DFT results

Compound & Symmetry & Method & Remark & Formation energy [eV per atom] & measured \\
\hline
KVHFBr2 & Pmmm & optB88-vdW & doubtful: it includes the strain energy of another functional's geometry & -1.65 & - \\
Al4NiCoO8 & F-43m, No. 216 & r2SCAN & not the ground state & -2.64 & - \\
AlCuAgMn & F-43m, No. 216 & mBEEF & doubtful: it includes the strain energy of another functional's geometry & -0.17 & - \\
Ga2InZn3Ru8Ti2 & I4/mmm, No. 139 & mBEEF & doubtful: it includes the strain energy of another functional's geometry & -0.25 & - \\
Cu2Yb & Fd-3m, No. 227 & PBEsol & doubtful: two programs disagree under PBEsol & -0.26 & - \\
MoTaSi3C5 & R3m, No. 160 & r2SCAN & - & 0.03 & - \\
Sn3FeSr & I4mm, No. 107 & PBEsol & - & -0.29 & - \\
C20F18N4 & P-1, No. 2 & LDA & doubtful: it includes the strain energy of another functional's geometry & -0.87 & - \\
Pt9RuW2 & P4/mmm, No. 123 & PET-OMat-S (machine-learned potential) & - & -0.07 & - \\
Ga4Zr3 & Immm, No. 71 & SevenNet-l3i5 (machine-learned potential) & - & -0.56 & - \\
Cd3S2Se & R3m, No. 160 & r2SCAN+SOC & - & -0.80 & - \\
CoRbSe2 & C2/c, No. 15 & SevenNet-0 (machine-learned potential) & - & -0.62 & - \\
Zn2PtPd3Ca4 & C2, No. 5 & AM05 & doubtful: it includes the strain energy of another functional's geometry & -0.66 & - \\
Fe2MgB2 & I4/mmm, No. 139 & RPA@PBEsol & not the ground state; doubtful: it includes the strain energy of another functional's geometry & -0.13 & - \\
Cd4BeMgSe6 & P3m1, No. 156 & SCAN+rVV10 & doubtful: it includes the strain energy of another functional's geometry & -0.77 & - \\
WN & Pnma, No. 62 & PET-OMAD-S (machine-learned potential) & - & -0.39 & WN (δ, WC-type, P-6m2): formation enthalpy -24.5 kJ/mol (298 K) \\
Zn2Ni4HfGe & P4/mmm, No. 123 & optB88-vdW & - & -0.34 & - \\
GaInNSb & P3m1, No. 156 & SCAN & - & 0.08 & - \\
CaNiF6 & R-3 & HSE06 & - & -2.52 & - \\
CaAc2O4 & I4/mmm & r2SCAN & - & -3.30 & - \\
Hg2Zn2SSe3 & P-421m, No. 113 & SevenNet-0+D3(BJ) (machine-learned potential) & - & -0.44 & - \\
In2KCsO2 & Cm, No. 8 & PBEsol & - & -1.12 & - \\
NiPtSn8 & C222 & LDA & doubtful: it includes the strain energy of another functional's geometry & -0.17 & - \\
LaCa3Se4 & Cmmm, No. 65 & PBEsol & - & -2.01 & - \\
Cu9Se8 & Fm-3m, No. 225 & PBEsol & - & -0.11 & - \\
Sc6Lu2SbAs7 & Imm2, No. 44 & MS-B86bl & - & -1.36 & - \\
NaCoBa2N & P4/mmm, No. 123 & BEEF-vdW & - & -0.13 & - \\
Ba3GeS4 & P4/mmm & LDA & doubtful: it includes the strain energy of another functional's geometry & -1.61 & - \\
Ga4Hf5 & P63/mcm, No. 193 & PBEsol & - & -0.49 & - \\
Hf2VSSe5 & Cm, No. 8 & r2SCAN & doubtful: it includes the strain energy of another functional's geometry & -1.32 & - \\
ZnMg5S2Te4 & P3m1, No. 156 & SOGGA & - & -0.82 & - \\
Ti5Cu3Pt2 & P3m1 & mBEEF & doubtful: it includes the strain energy of another functional's geometry & -0.14 & - \\